Calculated properties

Task: estimate the transition-state theory on PBEsol with r²SCAN+rVV10's prefactor result for a tantalum adatom on molybdenum (211) (remark: the same calculation in r2SCAN+rVV10 missed its lab check on barriers; the prefactor is assumed, and may be tenfold off).
Answer: atomic exchange rate per path, adatom with surface atom, at 25 °C 4.2e-10 s⁻¹, atomic exchange rate per path, adatom with surface atom, at 100 °C 9.5e-06 s⁻¹, atomic exchange rate per path, adatom with surface atom, at 250 °C 0.87 s⁻¹ and atomic exchange rate per path, adatom with surface atom, at 400 °C 490 s⁻¹

Q: What does r²SCAN+rVV10 give for a C atom (bonded to H, 2 C and Ru, and to Ni of the surface) of intact adsorbed Ru(EtCp)2 on bare, unpassivated NiSi(010) (space group No. 62, Pnma setting, b shortest) (surface coverage 0.44 nm⁻²) (remark: the thin slab distorts; the surface is metastable, as it has a lower form; partly dissociated, with a bond stretched by over 18%)?
A: The interatomic distance between bonded C and H atoms is 1.15 angstrom, the shortest C–C bond length is 1.40 angstrom, the max. C-C bond distance is 1.51 angstrom, the interatomic distance between bonded C and Ru atoms is 2.32 angstrom, the distance from adsorbate C to the bonded surface Ni atom is 2.32 angstrom and the z − z(top heavy atom of the adsorbate-free surface) is 1.8 angstrom.